Simulation summary

Within PET-MAD-S 1.6 (machine-learned potential), orthorhombic CGe₂SiSn₄ (#38) (remark: without LO-TO splitting) is found to have a top zone-centre optical mode of 516 1/cm.